Q: What does r2SCAN give for cubic CuPdZrMg (110) in No. 216 (13.6 Å film)?
A: The calculated band gap is 0.00 eV.

Q: What does PBEsol give for monoclinic Sn₆Cu₃Co (001) in No. 14 (18.2 Å film)?
A: The calculated band gap is 0.00 eV.

Task: estimate the PBEsol result for a (100) thin film of CrTa₄ (about 7 Å thick ({210} on the underlying cubic axes), with Nb for the outermost Ta).
Answer: electron work function 3.95 eV

Task: estimate the PBEsol result for tetragonal AuIrTi₄ in No. 123.
Answer: lowest zone-center optical phonon frequency (negative if imaginary) 69.52 cm-1

Q: What does optB88-vdW give for Zn substituting for Cu in SrCuAs in P63/mmc (1 in 8)?
A: The calculated energy gap between occupied and unoccupied states is 0.000 eV.

Task: estimate the AM05 result for trigonal NbTa₂Hf₉O₃ in No. 164 (remark: doubtful: it includes the strain energy of another functional's geometry).
Answer: energy of mixing ΔE_mix (reference states: Hf₃NbO and Hf₃TaO, both in space group Pm-3m) -0.251 meV per atom

Q: What does r2SCAN give for a (10-10) thin film of AlSiO₃ (about 8 Å thick (on the ordered crystal's own axes))?
A: The VBM depth below vacuum is 6.11 eV.

Q: What does HSE06+D3 give for monoclinic Ga₄Al₂SeS₅ in No. 8?
A: The avg. distance from Al to its 4 NNs is 2.390 Å.

Task: estimate the HSE06 result for monoclinic RhIrTi in No. 13.
Answer: D(E) averaged from about 0.4 eV below to about 0.4 eV above E_F 0.443 states/eV per atom

Task: estimate the DD-RSH-CAM result for Ca substituting for Nb in Nb2O5 in C2/m (1 in 8).
Answer: calculated largest eigenvalue gap in the neighborhood of the Fermi level 5.347 eV, calculated energy gap between occupied and unoccupied states 5.347 eV, total magnetization of the cell 1 μB and maximum local spin moment 0.634 μB
When Nb2O5 (phase not stated) is measured, the band gap is 3.4 eV (n-type).

Task: estimate the BLYP result for monoclinic Al₂In₃P₂N₂As in No. 6.
Answer: calculated band gap 0.00 eV

Task: estimate the HSE06 result for orthorhombic CaHF (calcium hydride fluoride) in No. 26.
Answer: energy of mixing ΔE_mix (reference states: CaF₂ and CaH₂, both in space group Pnma) 27.89 meV per atom

Q: What does SevenNet-0 (machine-learned potential) give for neutral Cu on the Si site in tetragonal Cu₆CaSi₂ in No. 123 (36-atom cell, from the pure elements)?
A: The defect formation enthalpy ΔH_f is 0.51 eV.

Q: What does r2SCAN+rVV10 give for SrAuSbSe3 in P21/m?
A: The D(E) averaged from about 0.4 eV below to about 0.4 eV above E_F is 0.083 states/eV per atom.

Task: estimate the r2SCAN result for monoclinic MnMgF₄ (001) in No. 15 (5.5 Å film).
Answer: VBM depth below vacuum 5.88 eV

Task: estimate the vdW-DF-cx result for Rb substituting for K (site 1 of 2) in trigonal PbTa₂K₃O₉ in No. 164 (1 in 6).
Answer: D(E) averaged from about 0.4 eV below to about 0.4 eV above E_F 0.446 states/eV per atom